Calculated properties

formula  system  method  remark  ¹⁷O quadrupole coupling constant (C_Q) [MHz]  EFG asymmetry parameter η
InGaZnO4 in a low-density amorphous state at 4.75 g/cm³  O atom (bonded to 2 Ga and 1 Zn; 3.80 Å from the defect) at an O vacancy (charge +2; the missing O was bonded to 2 In, 1 Ga and 1 Zn; nearest metals Ga at 2.1 Å, In at 2.2 Å, In at 2.7 Å, Zn at 2.9 Å and Ga at 3.1 Å)  r2SCAN meta-GGA  such values missed their lab check; a learned potential made the glass; includes a lasting rearrangement of the glass  5.41  0.87